Crystal & Method & Remark & Valence offset (film less substrate) [eV] & Conduction offset (film less substrate) [eV] \\
\hline
hexagonal BeO(10-10) on trigonal Ag$_2$BaS$_2$(10-11) & r2SCAN+rVV10 with HSE06 band edges & - & -3.29 & 4.31 \\
I-42d CdSnAs2(100) on I-42d ZnSnAs2(100), fit 3 & r2SCAN+rVV10 & not checked against measurements & -0.11 & -0.38 \\